Calculated properties

| formula | case | method | remark | core-level C 1s binding energy (from the vacuum level of the adsorbate-free surface, calibrated to one measured line) [eV] |
|---|---|---|---|---|
| α-cristobalite SiO2(101) with 4.9 single silanols per nm² | C atom (in CHCl2HfO2; bonded to H and 2 O) of the adsorbed product of the step O-HfCl3* + HCOOH → O-HfCl2(O2CH)* + HCl (earlier: HfCl4 binds at O-H and loses Cl as HCl), coverage 0.61 per nm² | r2SCAN ΔSCF on r2SCAN+rVV10 geometries | its lab check passed, but had no case like this; the product may have lower forms; less sure, as electrons probably drifted into a level that the hole pulls down | 295.11 |